Formula & Symmetry & Method & Result \\
\hline
Ca$_2$Co$_2$B$_2$P$_4$O$_{16}$(OH)$_2$·4H$_2$O & P$\bar{1}$ & r²SCAN+U shifted to the HSE06 gap & refractive index at 589 nm in a direction 55° from the b axis 1.60; RI at 589 nm (35° from the c axis) 1.61; refractive index at 589 nm in a direction 13° from the a axis 1.63 \\
LiPb2SbTe4 & P2/m & r²SCAN+rVV10 shifted to the HSE06 gap & refractive index along the b axis at 589 nm 3.71; refractive index at 589 nm in a direction 52° from the a axis 3.57; RI at 589 nm (33° from the c axis) 3.62 \\
Sn$_2$Na$_3$ClF$_6$ & R$\bar{3}$c & r²SCAN shifted to the HSE06 gap & real part of the refractive index at 589 nm with the electric field perpendicular to c 1.83; refractive index along the c axis at 589 nm 1.64 \\
Cd$_4$SiS$_6$ & Cc & r²SCAN shifted to the HSE06 gap & refractive index along the b axis at 589 nm 2.42; RI at 589 nm (35° from the c axis) 2.43; refractive index at 589 nm in a direction 55° from the a axis 2.44 \\